thermal ALD of Cu on Cu(111) from Cu(dmap)2, then N2H4 (doses: 10 Pa for 2 s then 100 Pa for 10 s, with 5 s purges, dmap: 1-dimethylamino-2-propoxide) was studied in a mean-field microkinetic model on r2SCAN+rVV10//rev-vdW-DF2 (worse than guessing on published processes) (remark: this model missed its lab check; deposition by the precursor itself is probably false at low temperatures; the precursor already loosens a ligand as it lands; the model has no sink for the precursor's carbon, so any that stays limits growth; unlimited, CVD-like growth from an endless supply of gas), where its net growth per cycle of copper at a deposition temperature of 300 °C equals 82000 atoms/nm².